Simulation summary

Formula & Symmetry & Case & Theory & Remark & Result \\
\hline
Hf(NH3)I2(ads) → Hf(NH3)I(ads) + I(ads) on HfN(100) with mixed Hf/N termination & - & - & rev-vdW-DF2 & this method missed its lab check; the top lies below the separated reactants or products & barrier height from the adsorbed reactant to the transition state 0.44 eV \\
(100)-oriented orthorhombic Hf0.5Zr0.5O2 on amorphous SiO2 & - & Hf atom (bonded to 6 O at 2.03 to 2.22 Å; 2.1 Å from the defect's centre; 6.4 Å into the orthorhombic Hf0.5Zr0.5O2 from the interface) at an O vacancy (charge 0; 5.9 Å into the orthorhombic Hf0.5Zr0.5O2 from the interface) in a stack & r2SCAN ΔSCF on HSE06 geometries & atoms' shifts narrowly missed their lab check; one small model of the interface; the alloy is an ordered stand-in; the frozen core made Hf's shifts 21% too large in test molecules & Hf 4f BE shift with respect to the mean line of pristine o-Hf0.5Zr0.5O2 -0.61 eV \\
Mg at the Ir/TaN coincidence phase boundary, (111) plane of Ir against the Ta-terminated (0001) plane of WC-type TaN & - & solute occupying the most open Ir site, one per 1.02 nm², surface cells matched 16:13, rotated by 13.9°, TaN strained 2.7% and 2.7% & DFT (r2SCAN) & not checked against measurements; an idealized interface, with no sites tried inside the TaN & E_seg vs. substitutional solute in bulk Ir (E_seg < 0: segregation favored) 0.75 eV \\
bixbyite indium oxide & - & interstitial F atom & hybrid DFT (HSE06) & a lower state may be missing; the guest may have taken a host atom's site; the host's gap may be too narrow; this method missed its lab check & transition level (+1/-1) above Ev 1.42 eV; transition level (+1/-1) below Ec 1.19 eV \\
molybdenum (110) (clean starting surface, added fluorine coverage 4.8 nm⁻²) & - & recoil ejection of MoF from the surface, MoF incl. shared ligands, outward surface-normal recoil of 9.81 eV (one trajectory), 10 Mo-Mo, 1 Mo-F, 2 F-Mo surface bonds, Mo 1.37 Å below the top atom, 0.84 nm² cell, 0 K & r2SCAN molecular dynamics & - & maximum restoring force on MoF 5.12 eV/Å; vertical displacement of MoF at maximum force 0.74 angstrom; polar angle of the MoF flight direction upon escape from the surface 46 deg; in-plane translational energy of MoF on leaving the surface 0.26 eV; rotational and vibrational kinetic energy of MoF on leaving the surface 0.21 eV; substrate kinetic energy as MoF escapes from the surface 1.23 eV \\
α-cristobalite SiO2(101) surface with 4.9 single silanol groups per nm² & - & band of the antisymmetric C-H stretch of CH2 bonded to two C (mixed with the antisymmetric C-H stretch of CH3 bonded to C; antisymmetric C-H stretch of CH2 bonded to C and Si; one mode per cell) at the reacting site after the step O-H* + Si(nPr)(OMe)3 → O-Si(nPr)(OMe)2* + MeOH, slab model with a cell area of 1.6 nm² & r2SCAN+rVV10 & the product may have lower forms & mean bond distance of the stretching bonds 1.095 angstrom; Cartesian force constant of the bonded pair projected onto the bond axis 29.2 eV/Å²; share of the assigned vibration in the band 62 % \\
MgO & Fm-3m & F on O's site next to F on O's site, charge 0, atom: Mg with 5 O at 2.07 to 2.14 Å and 1 F at 2.09 Å, 2.1 Å from the defect & HSE06 ΔSCF on r2SCAN geometries & such values missed their lab check, which had only other elements; the frozen core may make Mg's shifts 10 to 20% too large & Mg 2p core-level shift relative to the perfect crystal 0.06 eV \\
an O vacancy with added H near the interface of amorphous La2O3 on amorphous SiO2 & - & 3.1 Å into the amorphous La2O3 from interface 1 & TASK & one site in one model; shallow levels aren't counted; the passivant doesn't stay bonded at the defect; includes a wider rearrangement of the stack & most stable defect charge state with the Fermi energy at the amorphous La2O3 valence-band edge 3 e; stable charge state at the CBM of amorphous La2O3 -1 e \\
β-Si3N4(0001) with 6.0 F and 6.0 NH per nm² & - & etch step (*N)SiF3 + HF(g) + H2O(g) → *NH + H2O(g) + SiF4(g) (HF breaking the last Si-N back bond, with H2O as the proton's relay; once the site has reacted with 2 HF), 1.50 nm² cell & HSE06-D3(BJ)//r2SCAN+rVV10 & not checked against measurements & simultaneous adsorption energy of both reactant molecules (below zero when bound) -0.96 eV; relative energy of the separated products (separated reactants = 0) -0.72 eV; energy of the adsorbed products relative to the separated reactants -1.45 eV; product desorption energy (total for both gas molecules) 0.73 eV \\
monoclinic hafnium oxide & P21/c, monoclinic & defect pair of an O vacancy defect and Sc incorporated on the Hf sublattice, q = -1, 4-fold coordinated O site, host O–Hf bond lengths 2.14–2.25 Å & DFT (r2SCAN) & such values missed their lab check & initial-state chemical shift of the oxygen 1s binding energy for one atom 3.2 Å from the centre of the defect, referenced to the perfect lattice -0.50 eV; mean initial-state O 1s binding energy shift of 2 atoms at 3.4 Å from the defect centre, relative to the pristine crystal -0.02 eV; initial-state chemical shift of the oxygen 1s binding energy for one atom 4.2 Å from the centre of the defect, referenced to the perfect lattice -0.20 eV \\
amorphous In-Ga-Zn oxide (In:Ga:Zn = 2:1:2) & - & O atom (of a hydroxyl; neighbours Ga at 1.96 Å (which has 5 O), In at 2.26 Å (6 O), In at 2.26 Å (6 O); H at 1.004 Å; 1.0 Å from the defect) at interstitial H (charge +1; as a hydroxyl; nearest metals Ga at 2.5 Å, Ga at 2.5 Å, Zn at 2.6 Å, In at 2.7 Å and In at 2.7 Å) & HSE06 ΔSCF on r2SCAN geometries & a learned potential made the glass; includes a lasting rearrangement of the glass; without the cell's charged background, about 0.2 eV higher per unit of positive charge & oxygen 1s core-level binding energy minus its mean value in the film without defects 1.69 eV \\
substrate-free HfO2 film 6 cation layers thick, cut parallel to the (-111) plane of the monoclinic P21/c crystal & - & 2×1 cell, bare, 2 La on Hf sites and 1 O vacancy per 87 Å² cell, dopants in the outermost cation layer & r2SCAN+rVV10 & not checked against measurements; the k-mesh can miss a band edge & ionisation potential of the dopant-side surface 6.00 eV; ionization energy at the surface far from the dopants 6.85 eV; dopant-side electron affinity 1.92 eV; depth of the conduction band minimum below the vacuum level of the far face 2.77 eV; calculated band gap (counting any surface states) 4.08 eV \\
Si0.5Ge0.5(100)-(2×1) with the dangling bond of every dimer atom saturated by one H & - & surface Ge atom (bonded to H, Si and Ge, and to C of the adsorbate; 0.1 Å above the adsorbate-free surface's top heavy atom) beside intact adsorbed CH2, surface concentration Γ = 0.82 nm⁻² & r2SCAN+rVV10 & one random arrangement of the alloy; partly dissociated, with a bond stretched by over 18%; at best metastable, as a reacted form is lower; a bond of the surface opens & d(Ge–H) 1.54 angstrom; d(Ge–Si) 2.40 angstrom; Ge–Ge bond length 2.44 angstrom; d(Ge–C_ads) 1.99 angstrom \\
the gas-phase abstraction Rh(acac)3 + CH3 → Rh(CH3C(O)CHC(CH2)O)(acac)2 + CH4 & - & acac: acetylacetonate & ωB97M-V//ωB97X-D3(BJ) & this method missed its lab check on transition metals' reaction enthalpies & ΔrH(298 K) -41.6 kJ/mol; reaction Gibbs energy ΔrG at 100 °C and 1 bar -42.8 kJ/mol; reaction Gibbs energy ΔrG at 200 °C and 1 bar -43.3 kJ/mol; reaction Gibbs energy ΔrG at 300 °C and 1 bar -43.8 kJ/mol; reaction Gibbs energy ΔrG at 400 °C and 1 bar -44.4 kJ/mol \\
Si3Ge (P-4m2) with As on 0.521% of the Si sites (1.9×10²⁰ cm⁻³) & - & ordered alloy, periodic array of neutral dopants, site beside 2 Si and 2 Ge, at the undoped r2SCAN lattice, site symmetry mm2, no spin-orbit coupling & DFT (r2SCAN) & the same calculation in HSE06 missed its lab check; another form is close in energy, and other methods may prefer it; the sampled k-points may miss some valleys & conductivity effective mass of the undoped host with an equal electron concentration in jellium 0.451 mₑ; bare plasma energy of the jellium-doped host at the same electron density 0.759 eV \\
Si2CN4 & Aea2 & Cr on C's site & DD-RSH-CAM & less sure for a partly filled d or f shell; this method missed its lab check & double acceptor level (-1/-2) above Ev 5.97 eV; double acceptor level (-1/-2) below Ec 1.48 eV \\
non-crystalline In–Ga–Zn oxide with [In]:[Ga]:[Zn] = 1:3:6 & - & O atom (bonded to 1 In, 1 Ga and 2 Zn; 3.89 Å from the defect) at an O vacancy with one H 3.6 Å away (charge -1; as H on metal; the missing O was bonded to 4 Zn; the metals nearest to the vacant site are Zn at 1.6 Å, In at 1.6 Å, Zn at 1.9 Å, Zn at 3.3 Å and Zn at 3.5 Å) & HSE06 on r2SCAN geometries & such values missed their lab check; a learned potential made the glass; metals trap two of the electrons, and in HSE06 such forms are almost never as stable as charge +1 & ¹⁷O C_Q -3.47 MHz \\
gas-phase ion-pair formation e⁻ + YPhCl2 → YCl2⁺ + Ph⁻ + e⁻ & - & - & CCSD(T)//ωB97X-D3(BJ) & not checked against measurements & thermodynamic threshold (T = 0 K) 9.04 eV \\
interstitial Sn atom in phosphosilicate glass with P/Si ratio 1/8 & - & averaged over cells with only the lowest-energy site of each counted & PBEsol on r2SCAN geometries & not checked against measurements; the glass is a bond-switching model & transition level (+2/0) above Ev 2.28 eV \\
α-alumina & - & defect pair of Ca incorporated on the Al sublattice and C incorporated on the Al sublattice, lowest formation energy configuration for each q & DFT (r2SCAN) & the supercell may bias an open shell's anisotropy; not checked against measurements & change in formation energy per unit tensile biaxial strain in the (001) plane for charge state -1 with the Fermi level at the valence band maximum -553 meV/%; dE_f/dε for uniaxial stress ∥ [100] (ε > 0 in tension, q = -1, EF = E_VBM, min. over orientations) -277 meV/%; maximum strain derivative of the defect formation energy over orientations, uniaxial tension along [100], charge state -1, Fermi level at the VBM -154 meV/% \\
amorphous Ga-Zn-O with Ga:Zn = 5:1 & - & O atom (bonded to 2 Ga and 2 Zn at 1.81 to 2.25 Å), quenched sample no. 8, free of defects & LAK on r2SCAN geometries & such values missed their lab check; a learned potential made the glass; the sign means little, as η is near 1 & ¹⁷O C_Q -2.67 MHz \\
tetragonal strontium titanate & I4/mcm, tetragonal & Pt incorporated on the Ti sublattice, total magnetic moment 1 μB for q = +1 and 0 μB for q = 0 & DFT (r2SCAN) & depends on the cell's size; may include a distortion of the host itself; such energies were too low in their lab check & vertical emission energy for radiative capture of an electron by the defect in charge state +1 1.40 eV; Franck-Condon photoionization energy for hole release from charge +1 0.90 eV \\
anatase titanium dioxide & I41/amd, tetragonal & Cr incorporated on the Ti sublattice, charge +1, spin 1/2, about Cs symmetry, nucleus: Cr with 6 O at 1.63 to 2.07 Å, part of the defect and with the most spin & r2SCAN on HSE06 geometries & transition-metal guests' couplings missed their lab check; the orbital term is left out, and may be large; in a test radical the isotropic part was over 25% off the all-electron value & anisotropic hyperfine constant b of ⁵³Cr (A∥ = a + 2b) 25.4 MHz \\
reaction CH4* → CH3* + H* on Al-terminated γ-TiAl(110) precovered with 10.2 CH3 per nm² & - & periodic surface cell of 1.37 square nanometres & harmonic transition-state theory on rev-vdW-DF2 & this method missed its lab check on clean surfaces' barriers; the layer has a lower arrangement that the search missed; the surface itself rearranges; counts from the reactant's rearranged layer; may include a further rebuilding of the surface & log10(reaction probability per collision from the gas) at 300 °C, site blocking by the layer ignored -20.9 \\
monoclinic zirconia & P21/c, monoclinic & defect pair of an O vacancy defect and Sc incorporated on the Zr sublattice, charge 0, spin 1/2, on the O site with 3 Zr at a mean 2.09 Å, about C1 symmetry, nucleus: Zr with 6 O at 2.04 to 2.26 Å, 3.45 Å from the atom with the most spin & r2SCAN on HSE06 geometries & - & atomic spin population (Voronoi partitioning) 0.229 electrons \\
substitutional tungsten impurity at the Σ5 (310)[001] symmetric tilt grain boundary in face-centered cubic copper & - & 1 W atom per 0.20 nm² of GB, loaded normal to the GB at 0 K, lateral dimensions fixed, 40-site bicrystal, minimum width 3.6 Å, GB spacing 12 Å, strain relative to the clean bicrystal length, tension positive & DFT-PBEsol & - & normal stress at 0% strain 0.0 GPa; normal stress at 3% strain 5.9 GPa; normal stress at 6% strain 10.8 GPa; normal stress at 9% strain 14.8 GPa; normal stress at 12% strain 17.9 GPa; normal stress at 15% strain 20.3 GPa \\
non-crystalline In–Ga–Zn oxide with [In]:[Ga]:[Zn] = 1:3:2 & - & O atom (bonded to 2 Ga and 1 Zn; 2.90 Å from the defect) at an O vacancy (charge 0; the missing O was bonded to 2 Ga and 1 Zn; nearest metals Ga at 1.5 Å, Ga at 1.5 Å, Zn at 2.0 Å, Ga at 2.9 Å and Zn at 3.5 Å) & DFT (r2SCAN) & not checked against measurements; a learned potential made the glass; with the core hole its sign may differ & O 1s binding energy shift without final-state effects, relative to the O average in the defect-free film 0.08 eV; initial-state chemical shift of the O 1s XPS binding energy from the same atom's defect-free value 0.12 eV \\
antiparallel bilayer of CdI2-type ZnCl2 on PtS2 in AbC CbA stacking & - & registry given bottom first, anions in caps, strained to a shared lattice constant a & HSE06-D3(BJ) on r2SCAN+rVV10 geometries & not checked against measurements & Δφ (electrostatic potential in vacuum, above minus below) 50.5 mV \\
ZrSiO4 & I41/amd & Al on Si's site next to Y on Zr's site, charge -1, spin 1/2, about Cs symmetry, nucleus: O with 1 Si at 1.63 Å and 2 Zr at 2.13 to 2.31 Å, 2.74 Å from the atom with the most spin, mean of 2 alike & hybrid DFT (HSE06) & - & ¹⁷O HFC principal value Aii (lowest in magnitude) -0.43 MHz; oxygen-17 hyperfine interaction tensor eigenvalue with the middle absolute value -0.58 MHz; oxygen-17 hyperfine interaction tensor eigenvalue farthest from zero -18.7 MHz; A_iso^core(¹⁷O) 4.81 MHz \\
amorphous Ga-Zn oxide (Ga:Zn = 1:1) & - & Ga atom (bonded to 4 O; 3.41 Å from the defect) at interstitial H (charge -1; as H on metal; nearest metals Zn at 1.6 Å, Zn at 1.6 Å, Ga at 2.7 Å, Ga at 3.0 Å and Ga at 3.4 Å) & LAK on r2SCAN geometries & such values missed their lab check; a learned potential made the glass; usually not the lowest form at this charge; includes a lasting rearrangement of the glass; the sign means little, as η is near 1 & ⁷¹Ga quadrupole coupling constant (C_Q) -5.6 MHz \\
polar orthorhombic (Pca21) ZrO2 with uncompensated vacancies on 1.56% of the O sites & - & (111) film at -2% biaxial strain, Zr32O63 cell, lowest unconstrained path found for polarization reversal in 32 formula units & HSE06 on r2SCAN+rVV10 geometries & not checked against measurements; a path that begins at a vacancy wasn't tried & polarization switching barrier 29.5 meV per formula unit \\
gas-phase protolysis Nb(N(CH3)2)5 + HCOOH → Nb(N(CH3)2)4(HCOO) + HN(CH3)2 & - & - & PBE0-D3(BJ)//ωB97X-D3(BJ) & the same calculation in ωB97M-V missed its lab check on transition metals' reaction enthalpies & ΔrH(298 K) -89.5 kJ/mol \\